{"formula": "LaAg2AlS4", "sg": "No. 121", "xc": "r2SCAN meta-GGA", "magnetic moment per atom [μ_B/atom]": 0.00}